Computed values

With B3LYP-D4/C-PCM, we obtain for the aqueous cleavage of the Si-P bond of SiH2(OH)-PH2 (a cluster model of phosphorus-doped silicon) by OH⁻ with N(CH3)4⁺ (associative mechanism, 3 additional explicit waters, preformed etchant complex at 1 mol/L) (remark: this method missed its lab check) a free energy difference at 25 °C between the two points that fix the ωB97M-V barrier (upper minus lower) of 65.9 kJ/mol.

With B3LYP-D4/C-PCM, we obtain for wet-chemical Ge-Si bond oxidation in SiGe (GeH(SiH₃)₂-SiH₃ cluster) by aqueous H₂O₂ containing HCl (3 additional explicit water molecules, 1 M preassociated etchant, single-step oxidation) (remark: this method missed its lab check; ωB97M-V's barriers for Ge and SiGe are far above those from measured etch rates) a free energy difference at 25 °C between the two points that fix the ωB97M-V barrier (upper minus lower) of 123.9 kJ/mol.

Calculations on H₃PO₄ attack on a Ga(OH)₂(H₂O)-PH₂ cluster representing GaP with Ga–P bond rupture in aqueous medium (no additional explicit waters, 1 M etchant, path with the incoming group binding the metal first) with B3LYP-D4/C-PCM (remark: this method missed its lab check; the metal has fewer neighbors than in many solids, so may react far more easily than its film; the metal may hold too few waters; ωB97M-V's barriers on metals are below measured ones) yield a free energy difference at 25 °C between the two points that fix the ωB97M-V barrier (upper minus lower) of 58.3 kJ/mol.

Calculations on aqueous Mo–N bond cleavage by HF and H₃O⁺ in the MoO₂(OH)-NHMoO₂OH cluster model of an oxidized molybdenum nitride surface (route starting with metal binding of the new group, in 1 M pre-associated etchant with 3 extra explicit solvent waters) with B3LYP-D4/C-PCM (remark: this method missed its lab check; the metal has fewer neighbors than in many solids, so may react far more easily than its film; the metal may hold too few waters; ωB97M-V's barriers on metals are below measured ones; forms with a further bridge, which can be much lower, were left out) yield a free energy difference at 25 °C between the two points that fix the ωB97M-V barrier (upper minus lower) of 26.4 kJ/mol.

Calculations on the reaction in water in which H₂SO₅ oxidizes the Si–H bond of SiH₂(SiH₃)–H (a molecular model of silicon) (3 additional explicit water molecules, 1 M preassociated etchant, single-step oxidation) with B3LYP-D4/C-PCM (remark: this method missed its lab check; B3LYP-D4 and ωB97M-V disagree, so the saddle may be misplaced) yield a free energy difference at 25 °C between the two points that fix the ωB97M-V barrier (upper minus lower) of 103.1 kJ/mol.

Calculations on rupture of the Si–O linkage of Si(OSiH₃)₂(OH)-OH (a molecular model of SiO₂) on attack by HF together with H₃PO₄ in water (associative mechanism, 3 additional explicit waters, preformed etchant complex at 1 mol/L) with B3LYP-D4/C-PCM (remark: this method missed its lab check) yield a free energy difference at 25 °C between the two points that fix the ωB97M-V barrier (upper minus lower) of 61.0 kJ/mol.

Calculations on the wet-etch reaction in which liquid water breaks the Si-Si bond of silicon modeled as a Si(OH)₃-SiH(SiH₃)₂ cluster (associative route in pure H₂O, 3 explicit waters in addition to the reactants) with B3LYP-D4/C-PCM (remark: this method missed its lab check) yield a free energy difference at 25 °C between the two points that fix the ωB97M-V barrier (upper minus lower) of 97.9 kJ/mol.

With B3LYP-D4/C-PCM, we obtain for the aqueous cleavage of the Si-O bond of Si-OH at a corner of the cube Si8O12, whose other corners bear H (a cluster model of SiO2) by F⁻ (3 further explicit waters, etchant at 1 mol/L, associative path) (remark: this method missed its lab check) a free energy difference at 25 °C between the two points that fix the ωB97M-V barrier (upper minus lower) of 108.1 kJ/mol.

Calculations on the aqueous cleavage of the Si-P bond of SiF3-PH2 (a cluster model of phosphorus-doped silicon) by F⁻ (3 added explicit waters, c(etchant) = 1 mol/L, along the associative path) with B3LYP-D4/C-PCM (remark: this method missed its lab check) yield a free energy difference at 25 °C between the two points that fix the ωB97M-V barrier (upper minus lower) of 53.5 kJ/mol.

Calculations on the aqueous cleavage of the Si-O bond of Si(OSi(OH)3)2(OH)-OSi(OH)3 (a cluster model of SiO2) by H3PO4 (3 added explicit waters, c(etchant) = 1 mol/L, along the associative path) with B3LYP-D4/C-PCM (remark: this method missed its lab check) yield a free energy difference at 25 °C between the two points that fix the ωB97M-V barrier (upper minus lower) of 48.0 kJ/mol.

With B3LYP-D4/C-PCM, we obtain for the aqueous cleavage of the Al-N bond of Al(OH)F(H2O)-NHAl(OH)2(H2O) (a cluster model of AlN) by HF2⁻ (3 further explicit waters, etchant at 1 mol/L, a path on which the metal first binds the new group) (remark: this method missed its lab check; rough, as its top isn't a saddle; the metal has fewer neighbors than in many solids, so may react far more easily than its film; the metal may hold too few waters; ωB97M-V's barriers on metals are below measured ones; forms with a further bridge, which can be much lower, were left out) a free energy difference at 25 °C between the two points that fix the ωB97M-V barrier (upper minus lower) of 39.6 kJ/mol.

Calculations on the aqueous oxidation of the Si-Si bond of SiH(OH)-SiH2 in the ring SiH(OH)(SiH2)3 (a cluster model of amorphous silicon) by H2O2 (3 further explicit waters, etchant at 1 mol/L, multistep oxidation) with B3LYP-D4/C-PCM (remark: this method missed its lab check) yield a free energy difference at 25 °C between the two points that fix the ωB97M-V barrier (upper minus lower) of 76.2 kJ/mol.

Calculations on the aqueous cleavage of the In-N bond of InCl2(H2O)-NHIn(OH)2(H2O) (a cluster model of InN) by H2O2 (keeping its O-O bond) (3 further explicit waters, etchant at 1 mol/L, a path on which the metal first binds the new group) with B3LYP-D4/C-PCM (remark: this method missed its lab check; the metal has fewer neighbors than in many solids, so may react far more easily than its film; the metal may hold too few waters; ωB97M-V's barriers on metals are below measured ones; forms with a further bridge, which can be much lower, were left out) yield a free energy difference at 25 °C between the two points that fix the ωB97M-V barrier (upper minus lower) of 62.3 kJ/mol.

Calculations on the aqueous cleavage of the Si-O bond of SiF3-OSiH3 (a cluster model of SiO2) by HF2⁻ (no further explicit waters, etchant at 1 mol/L, associative path) with B3LYP-D4/C-PCM (remark: this method missed its lab check; with so few waters the barrier may be far off) yield a free energy difference at 25 °C between the two points that fix the ωB97M-V barrier (upper minus lower) of 68.4 kJ/mol.

With B3LYP-D4/C-PCM, we obtain for the aqueous cleavage of the Zr-O bond of ZrF3-OSi(OH)3 (a cluster model of a silicate of Zr) by acid hydrolysis with H3O⁺ (3 further explicit waters, etchant at 1 mol/L, hydrolysis) (remark: this method missed its lab check; B3LYP-D4 and ωB97M-V disagree, so the saddle may be misplaced; the metal has fewer neighbors than in many solids, so may react far more easily than its film; the metal may hold too few waters; ωB97M-V's barriers on metals are below measured ones; forms with a further bridge, which can be much lower, were left out) a free energy difference at 25 °C between the two points that fix the ωB97M-V barrier (upper minus lower) of 49.5 kJ/mol.

Calculations on the aqueous oxidation of the Si-Ge bond of Si(GeH3)2F-GeH3 (a cluster model of SiGe) by HO2⁻ (3 further explicit waters, etchant at 1 mol/L, multistep oxidation) with B3LYP-D4/C-PCM (remark: this method missed its lab check; another of the molecules may react from a side branch more easily; ωB97M-V's barriers for Ge and SiGe are far above those from measured etch rates) yield a free energy difference at 25 °C between the two points that fix the ωB97M-V barrier (upper minus lower) of 13.7 kJ/mol.